{"compound": "Cs2SnBr2I4", "space_group": "Imm2", "system": "(110) facet, 6.9 Å thick film", "method": "PBE", "mean distance to the nearest neighbour [Å]": 3.025, "distance between the film's outermost nuclei [Å]": 3.486, "shortest distance between two atoms [Å]": 2.676}
{"compound": "CoAu", "space_group": "P4/mmm", "system": "(110) facet, 9.8 Å thick film", "method": "PBE", "surface energy [J/m²]": 1.33}
{"compound": "Hf3TiO8", "space_group": "I-42m", "system": "neutral hafnium monovacancy (V_Hf) (4-fold site), 24-atom supercell, elemental reference states", "method": "SCAN", "remark": "doubtful: it includes the strain energy of another functional's geometry", "formation energy [eV]": 18.57}
{"compound": "Si2GeN4", "space_group": "P1", "system": "neutral silicon monovacancy (V_Si) (site 8 of 8), 28 atoms per supercell", "method": "r2SCAN", "computed widest gap near the Fermi level [eV]": 2.238, "computed gap between filled and empty levels [eV]": 0.674}
{"compound": "1T-stannic selenide", "space_group": "P-3m1", "system": "2D sheet, 4 layers thick", "method": "vdW-DF-cx", "ionization energy [eV]": 5.95}
{"compound": "AuSb2", "space_group": "Pa-3", "system": "(001) surface, 6.8 Å film", "method": "PBEsol", "remark": "doubtful: the cells may differ in a second way, such as a distortion that only some of them made, so their differences needn't come from the stated change", "work function [eV]": 4.49}
{"compound": "RbCd3HgAs3", "space_group": "Pmm2", "method": "LAK", "remark": "doubtful: the gap is so narrow that the bands may be inverted", "electron effective mass [electron masses]": 0.20}
{"compound": "TaMoTe4", "space_group": "P-6m2", "system": "Sb substituting for Mo, 1 in 4", "method": "rev-vdW-DF2", "remark": "doubtful", "density of states within about 0.4 eV of the Fermi level [states/eV per atom]": 0.636}
{"compound": "Al2Sc3N5", "space_group": "Immm", "method": "optB88-vdW", "remark": "doubtful: it includes the strain energy of another functional's geometry", "formation energy [eV per atom]": -1.89}
{"compound": "ZnSiN2", "space_group": "P3m1", "system": "(11-20) surface, 6.2 Å film", "method": "PBE", "ionization energy [eV]": 5.39}
{"compound": "Ga3Al3P2As4", "space_group": "Cm", "method": "PET-MAD-S 1.6 (machine-learned potential)", "shear modulus (Hill average) [GPa]": 42.59, "Young's modulus (Hill average) [GPa]": 106.3, "Poisson's ratio (Hill average)": 0.247, "Vickers hardness (empirical estimate) [GPa]": 6.432}
{"compound": "Zr2CN", "space_group": "P4/nmm", "system": "(100) facet, 9.8 Å thick film", "method": "PBEsol", "work function [eV]": 3.02}